Simulation summary

When Mn2FeGa (space group P4/mmm) is calculated with MS2, the calculated band gap is 0.00 eV.